Calculated properties

* Al(tBu)3 adsorbed on α-cristobalite SiO2(101) with 4.9 single silanols per nm², coverage 0.61 per nm², intact: r²SCAN+rVV10 shortest bond from adsorbate Al to surface O 2.03 Å, largest change in Al-C bond length on adsorption 0.023 Å
* one Cu atom on free-standing pristine monolayer 1H-WSe2, at 4% biaxial tension, where it lands, in a periodic sheet of 81 atoms: r²SCAN+rVV10 (remark: the spin state depends on the k-mesh) highest filled level relative to the vacuum (on the atom's side) -4.20 eV, lowest empty level relative to the vacuum (on the atom's side) -4.11 eV
* gaseous InEt, name: ethylindium: ωB97M-V//ωB97X-D3(BJ) (remark: not checked against measurements; more diffuse functions might bind the anion more) adiabatic electron affinity 0.16 eV, anion vertical detachment energy 0.15 eV
* Ni3Si [Pm-3m], interstitial Ni: r2SCAN meta-GGA (remark: not checked against measurements; uses lower magnetic states in which it wasn't relaxed) migration volume 0.6 Å³, Vineyard attempt frequency 2.0 THz, magnitude of the saddle's imaginary frequency 2.2 THz
* PtBaGe3 [I4mm], r2SCAN structure: HSE06 + Boltzmann transport with a constant mean free path (remark: the same calculation in r2SCAN missed its lab check; a component's sign depends on the scattering that is assumed) ordinary weak-field Hall coefficient at 295 K (negative if electron-like) (field along a) -0.077 ×10⁻¹⁰ m³/C, ordinary weak-field Hall coefficient at 295 K (negative if electron-like) (field along c) 4.35 ×10⁻¹⁰ m³/C, ordinary weak-field Hall coefficient at 295 K (negative if electron-like) (averaged over directions) 1.40 ×10⁻¹⁰ m³/C
* transition state of the gas-phase reaction HN(CH3)2 + SiCl(OSiH3)3 → HCl + Si(OSiH3)3(N(CH3)2), singlet path, step 2 of 2; second reactant: a molecular model of a chloride; surface modeled: silica: ωB97X-D3(BJ) Si-N distance (bond that the reaction forms) 1.75 Å, Si-N Mayer bond order (bond that the reaction forms) 1.04
* Ru(EtCp)2 adsorbed on fluorinated monoclinic HfO2(-111), with 18.3 F per nm², coverage 0.76 per nm², intact: RPBE-D3//r²SCAN+rVV10 (remark: not checked against measurements; the surface is metastable, as it has a lower form; a bond of the surface opens) adsorption energy (negative if bound) -0.61 eV
* the reaction MoHCp(CO)3(g) + 1/4 CH3CH2OH(g) → Mo(s) + 13/8 CH2CHCCH(g) + 1/4 CH3CHO(g) + 3/2 CO2(g): CCSD(T) with measured sublimation enthalpies reaction enthalpy at 298 K 2.46 eV